Computed values

rutile GeO2 (P42/mnm), As on Ge's site next to interstitial H, charge +1, spin 1/2, about C1 symmetry, nucleus: Ge with 6 O at 1.85 to 1.91 Å, 3.41 Å from the atom with the most spin by hybrid DFT (HSE06) (remark: this charge is never the stable one; the isotropic part lacks core polarization) -> ⁷³Ge hyperfine principal value A_1 (ordered by increasing magnitude) -15.0 MHz, ⁷³Ge principal hyperfine coupling constant of intermediate magnitude -15.0 MHz, principal component of A(⁷³Ge) with the largest absolute value -16.1 MHz